DFT results

formula & symmetry & system & method & remark & result \\
\hline
BaCrPO6 & P312 & - & DFT (PBEsol) & - & volume 12.6 Å³ per atom \\
BaCoZnAl & R3m & +1.5% biaxial strain in the (11-20) plane & CHGNet 0.3.0 (machine-learned potential) & - & volume 23.6 Å³ per atom \\
hexagonal Ti$_{5}$Nb intermetallic & P6/mmm, hexagonal & - & MACE-MPA-0 (machine-learned potential) & - & formation energy 0.05 eV per atom \\
LuAu2 & P6/mmm & - & PET-OMat-S (machine-learned potential) & - & volume 21.0 Å³ per atom \\
orthorhombic zirconium tantalum molybdenum sulfide ZrTaMo$_{2}$S$_{8}$ & Pmm2, orthorhombic & biaxial ε$_{∥}$ = +2%, (010) plane & DFT-LDA & - & density of states within about 0.4 eV of the Fermi level 0.548 states/eV per atom \\
SnGeS2Se2 & Cm & +2% biaxial strain in the (100) plane & rev-vdW-DF2 & doubtful: the gap is so narrow that the bands may be inverted & hole mass (harmonic mean over directions) 0.539 m_e \\
trigonal lead cadmium iodide Pb$_{2}$CdI$_{6}$ & P-31m, trigonal & - & rev-vdW-DF2 & - & volume 40.7 Å³ per atom \\
monoclinic CuAl$_{6}$ intermetallic & C2/m, monoclinic & external pressure of 10 GPa & hybrid DFT (HSE06) & - & calculated band gap 0.00 eV \\
tetragonal TaCu$_{2}$Al$_{5}$ intermetallic & I4/mmm, tetragonal & - & r2SCAN+rVV10 & - & density of states within about 0.2 eV of the Fermi level 0.351 states/eV per atom \\
Ta6CrMo5 & Immm & +3% biaxial strain in the (010) plane & BEEF-vdW & - & density of states within about 0.4 eV of the Fermi level 0.863 states/eV per atom \\
rhombohedral manganese nickel telluride MnNiTe & R3m, rhombohedral & - & SevenNet-0 (machine-learned potential) & - & shear modulus (Hill average) 30.92 GPa; Young's modulus (Hill average) 84.68 GPa; highest zone-centre vibration of the computed cell 201.5 cm⁻¹; Poisson's ratio (Hill average) 0.369; longitudinal speed of sound in a polycrystal 4.417 km/s; transverse speed of sound in a polycrystal 2.011 km/s \\
ZnK2CdF6 & P4/mmm & at 3 GPa & hybrid DFT (HSE06) & - & calculated smallest direct gap 7.197 eV \\